Simulation summary

MgPt5Ag2 in C2/m, neutral B interstitial, 32-atom cell, from the pure elements; vdW-DF3-opt2 (remark: doubtful: it includes the strain energy of another functional's geometry); defect formation energy -0.63 eV
MgCdHg6Se8 in Amm2, neutral Cd-on-Hg antisite (site 3 of 3), 32-atom cell, from the pure elements; DFT-r2SCAN; defect formation energy -1.01 eV
Mg14MnGa in P-6m2, neutral N interstitial, 48-atom cell, from the pure elements; DFT-r2SCAN; defect formation energy -1.61 eV
BaFeP in #129, neutral Fe vacancy (V_Fe), relative to the pure elements, supercell of 24 atoms; DFT-PBEsol; defect formation energy 1.89 eV
LiZn2GaSe4 in #121, neutral Se vacancy (V_Se), relative to the pure elements, supercell of 40 atoms; DFT-PBEsol; defect formation energy 2.89 eV
CaRu2C2 in #139, neutral Ca on the Ru site (Ca_Ru), relative to the pure elements, supercell of 25 atoms; PET-OMAD-S (machine-learned potential) (remark: doubtful); defect formation energy 1.53 eV
CsBiSTe in #160, neutral Te vacancy (V_Te), relative to the pure elements, supercell of 28 atoms; PET-MAD-S 1.6+D3(BJ) (machine-learned potential); defect formation energy 2.20 eV
Ni6AuAg3In2 in P3m1, neutral Ag vacancy (site 2 of 3), 36-atom cell, from the pure elements; DFT-PBEsol; defect formation energy 1.39 eV
Ag7Cu2 in #148, neutral Cu self-interstitial (Cu_i), 36-atom supercell, Cu-rich conditions; SOGGA11 (remark: doubtful: it includes the strain energy of another functional's geometry); defect formation energy 2.23 eV
K7NbAs4 in #31, neutral K vacancy (V_K) (9-fold site), relative to the pure elements, supercell of 24 atoms; SevenNet-l3i5+D3(BJ) (machine-learned potential); defect formation energy 0.86 eV
Ba5Au2O8 in #139, neutral O self-interstitial (O_i), relative to the pure elements, supercell of 30 atoms; DFT-HSE06 (remark: doubtful: it includes the strain energy of another functional's geometry); defect formation energy 1.65 eV
Pt2NiAl3 in #160, neutral Pt vacancy (V_Pt) (next to 5 Al and 3 Ni), relative to the pure elements, supercell of 24 atoms; OFR2 (remark: doubtful: it includes the strain energy of another functional's geometry); defect formation energy 2.91 eV
ordered ZnS0.75Te0.25 in #160, neutral Zn vacancy (V_Zn) (site 4 of 4), relative to the pure elements, supercell of 32 atoms; r2SCAN+D4 (remark: doubtful); defect formation energy 3.31 eV
SrMg6Sn2 in #123, neutral Sr vacancy (V_Sr), relative to the pure elements, supercell of 36 atoms; DFT-HSE06 (remark: doubtful: it includes the strain energy of another functional's geometry); defect formation energy 2.77 eV
InAl3P3Sb in R3m, neutral Al vacancy (next to 1 P and 3 Sb), 32-atom cell, from the pure elements; MACE-MPA-0 (machine-learned potential); defect formation energy 1.56 eV
ScHfMo4 in F-43m, neutral Mo-on-Hf antisite, 24-atom cell, from the pure elements; r2SCAN-L (remark: doubtful: it includes the strain energy of another functional's geometry); defect formation energy 1.08 eV